{"compound": "K5InMo4O16 (potassium indium molybdenum oxide)", "space_group": "C2/c", "method": "r²SCAN shifted to the HSE06 gap", "long-wavelength refractive index": 1.85, "high-frequency dielectric constant": 3.43, "optical constant n at 589 nm": 1.89, "Δn (long-wavelength limit)": 0.047, "birefringence (λ = 589 nm)": 0.051, "Abbe number V_d": 32}
{"compound": "lead diphosphate", "space_group": "P-1", "method": "r²SCAN shifted to the HSE06 gap", "long-wavelength refractive index": 1.88, "high-frequency dielectric constant": 3.55, "optical constant n at 589 nm": 1.92, "Δn (long-wavelength limit)": 0.022, "birefringence (λ = 589 nm)": 0.024, "Abbe number V_d": 38}
{"compound": "B1 Be2 F1 O3", "space_group": "R-3c", "method": "r²SCAN shifted to the HSE06 gap", "long-wavelength refractive index": 1.47, "high-frequency dielectric constant": 2.17, "optical constant n at 589 nm": 1.48, "Δn (long-wavelength limit)": 0.072, "birefringence (λ = 589 nm)": 0.074, "Abbe number V_d": 100}
{"compound": "Bi6 F8 O5", "space_group": "P1", "method": "r²SCAN shifted to the HSE06 gap with spin–orbit coupling", "long-wavelength refractive index": 2.12, "high-frequency dielectric constant": 4.51, "optical constant n at 589 nm": 2.20, "Δn (long-wavelength limit)": 0.089, "birefringence (λ = 589 nm)": 0.104, "Abbe number V_d": 21}
{"compound": "KYMgS3 (potassium yttrium magnesium sulfide)", "space_group": "P21/m", "method": "r²SCAN+rVV10 shifted to the HSE06 gap", "long-wavelength refractive index": 2.03, "high-frequency dielectric constant": 4.11, "optical constant n at 589 nm": 2.10, "Δn (long-wavelength limit)": 0.094, "birefringence (λ = 589 nm)": 0.111, "Abbe number V_d": 19}
{"compound": "Ba2Sr2As2O", "space_group": "I4/mmm", "method": "r²SCAN+rVV10 shifted to the HSE06 gap", "long-wavelength refractive index": 2.67, "high-frequency dielectric constant": 7.15, "optical constant n at 589 nm": 2.96, "Δn (long-wavelength limit)": 0.149, "birefringence (λ = 589 nm)": 0.015, "direct-transition absorption onset at α = 1 × 10⁴ cm⁻¹ [eV]": 1.21}
{"compound": "Li6HfZr2N6 (lithium hafnium zirconium nitride)", "space_group": "P-31m", "method": "r²SCAN shifted to the HSE06 gap", "long-wavelength refractive index": 2.52, "high-frequency dielectric constant": 6.34, "optical constant n at 589 nm": 2.67, "Δn (long-wavelength limit)": 0.271, "birefringence (λ = 589 nm)": 0.336, "Abbe number V_d": 13}
{"compound": "LaNb7O19", "space_group": "P321", "method": "r²SCAN shifted to the HSE06 gap", "long-wavelength refractive index": 2.31, "high-frequency dielectric constant": 5.33, "optical constant n at 589 nm": 2.40, "Δn (long-wavelength limit)": 0.059, "birefringence (λ = 589 nm)": 0.069, "Abbe number V_d": 20}